Calculated properties

interstitial O atom in the vicinity of the a-HfO$_{2}$/a-Al$_{2}$O$_{3}$ interface, 5.8 Å into the amorphous HfO2 from interface 1, bonded to 3 Hf + 1 O at charge +2, bonded to 4 Hf at charge -2 by HSE06 (remark: one site in one model; a metastable level; the glass itself may hold the carrier; includes a wider rearrangement of the stack; the defect moves or rebonds away from this site; not converged with the cell's size; its depth differs with its charge; this method missed its lab check; includes rebonding) -> E − E$_{V}$ of amorphous HfO$_{2}$ for the vertical -1 → -2 transition 2.57 eV, E$_{relax}$ after vertical transition (-1 → -2) 1.63 eV, mass-weighted distortion ΔQ (-1/-2) 7.1 amu^½ Å